Calculated properties

NiClF3 in P1 was studied in r²SCAN+U+rVV10, where its net magnetic moment μ equals 0.0 μ_B/atom.